Computed values

Formula, Symmetry, Theory, Remark, Formation energy [eV/atom]
Sr3ZrFe2O9, P4/mmm, DFT-PBEsol, -, -2.5
BePb3S4, P-43m, DFT (LDA), -, -0.4
AlGa2N2P, P3m1, DFT-PBEsol, -, -0.6
TaRh3B, Pm-3m, DFT-r2SCAN, -, -0.3
NaLaSn2O6, P4/mmm, DFT-r2SCAN, -, -2.4
CsRbMgFeH6, P3m1, DFT (LDA), doubtful: it includes the strain energy of another functional's geometry, -0.3
Rh3Ni2Cu, P3m1, DFT-PBEsol, -, 0.1
Au5SbS4, P-1, PET-MAD-S 1.6 (machine-learned potential), -, -0.1
Ag2TiCl6, R-3, r2SCAN+D3(BJ), -, -1.3
La2YIn3Te6, C2/m, DFT-PBEsol, -, -1.0
Sr2Cd3GaSn4, P-4m2, DFT-r2SCAN, -, -0.3
InGaAlS3, Cm, rev-vdW-DF2, -, -0.8